At the PBEsol on HSE06 geometries level, Ga_As–Zn_Ga in GaAs (charge 0, spin 1/2, about Cs symmetry, nucleus: As with 4 Ga at 2.45 to 2.46 Å, 8.03 Å from the atom with the most spin, mean of 2 alike) (remark: probably depends on the cell's size; the isotropic part lacks core polarization; in a test radical the isotropic part was over 25% off the all-electron value) shows a ⁷⁵As isotropic hyperfine coupling constant a_iso of 6.54 MHz and a b(⁷⁵As) (anisotropic hf term, A∥ = a + 2b) of 9.03 MHz.